Computed values

When the band of the twist of SiH2 bonded to two Si (one mode per cell) at the reacting site before the step Cl* + H* → HCl(g) (with one atom from each of two neighbouring top atoms that aren't dimerised (SiH-Cl and SiH-H); each site atom also has an outer H) on otherwise H-covered Si(001)-2×1 (2.4 nm² cell) is calculated with rev-vdW-DF2, the harmonic wavenumber is 578 cm-1.

We ran r2SCAN+rVV10 on a gain peak (mostly the antisymmetric deformation of CH3 bonded to Si) in the infrared difference spectrum (after less before, reacting groups only, field normal to the surface, 20 cm-1 line width) of the step O-H* + SiMe3Cl → O-SiMe3* + HCl on amorphous SiO2 with a surface OH density of 4.1 nm⁻² (in-plane cell area of 1.5 nm²) (remark: such values missed their lab check in r2SCAN+rVV10; one small patch, and a learned potential made the glass; the product may have lower forms) and found that its harmonic wavenumber is 1446 cm-1.